DFT (PBE) predicts that MgZnAl8Hf2N12 [Cm] (remark: doubtful: it includes the strain energy of another functional's geometry) has a MgAl4HfN6–ZnAl4HfN6 mixing energy (Cm endmembers as reference) of 0.104 meV atom⁻¹.